{"formula": "dissociation of adsorbed HCOOH into adsorbed CHOH and O on PF3-precovered Rh(111) (3.0 PF3 per nm²)", "case": "in-plane cell area 1.01 nm²", "xc": "rev-vdW-DF2", "remark": "the barrier may be too high, as the path starts above the reactants' lowest state", "O-C separation at the saddle point for the dissociating bond [Å]": 2.00, "absolute value of the transition-state imaginary frequency, frozen slab [cm⁻¹]": 371, "net Bader charge of the adsorbate at the transition state [e]": -0.50, "ZPE correction to E_a,fwd [eV]": -0.05}